Simulation summary

Within r2SCAN+rVV10, one CO2 molecule on free-standing monolayer h-BN with a 13-atom hole (the three rings about one B) whose 9 rim atoms each carry one H (in its physisorption well) is found to have a minimum C(molecule)–H(membrane) separation of 2.83 angstrom, a minimum C(molecule)–B(membrane) separation of 3.39 angstrom, a longest intramolecular C-O bond length of 1.173 angstrom, a maximum atomic displacement in the sheet of 0.78 angstrom and a total m_spin of 0.00 μ_B.

Sc(Me-amd)3 adsorbed on Al/Sc-terminated Al3Sc(111) (Me-amd: N,N'-dimethylacetamidinate) was studied in detailed balance with unit sticking on optB88-vdW//rev-vdW-DF2 (remark: the same calculation in rev-vdW-DF2 missed its lab check on binding energies), where its log10 of the desorption rate constant in s⁻¹ at 200 °C equals -6.3, its log10 of the desorption rate constant in s⁻¹ at 300 °C equals -1.3 and its log10 of the desorption rate constant in s⁻¹ at 400 °C equals 2.1.

Within r2SCAN+rVV10 on rev-vdW-DF2 geometries, an ordered monolayer of the aminosilane C14H16F17NSi (O-H* + R-SiMe2(NMe2) → O-SiMe2R* + HNMe2, R = 1H,1H,2H,2H-perfluorodecyl) on hydroxylated rutile SnO2(110), with 4.7 terminal OH and 4.7 bridging OH per nm² (2.33 molecules per nm², 1 per cell) (remark: this kind of calculation missed its lab check; sensitive to the slab's thickness; such changes were mostly too negative) is found to have a WF shift vs. uncoated substrate (flat-band vacuum-level step) of 0.53 eV.

a dangling bond on an N atom bonded to three Ga, near the Al₂SiO₅–GaN(0001) interface (1.1 Å into the GaN from interface 2, the N face, (000-1), of GaN against Al2SiO5, total charge +1, reaction: among the atoms of N-H + H on an anion, a step that breaks N-H and O-H and forms N-H and O-H) was studied in r²SCAN (remark: one path at one site in one model; a more direct path may be much lower; not checked against measurements), where its barrier height for the reverse reaction equals 1.74 eV.